{"compound": "wurtzite zinc monoxide", "system": "copper–vacancy defect pair (Cu_Zn–V_O), charge 0, spin 1/2, about Cs symmetry, nucleus: Cu with 3 O at 1.91 to 1.95 Å, part of the defect and with the most spin", "method": "DD-PBE0 on HSE06 geometries", "remark": "transition-metal guests' couplings missed their lab check; this charge is never the stable one; much of the isotropic part may be the PAW potential's error; the orbital term is left out, and may be large", "⁶³Cu isotropic hyperfine constant [MHz]": -231}